Computed values

## Ag2FeCuAs2O8 [P-4, #81]
OFR2 results
magnetic moment per atom: 0.36 μB per atom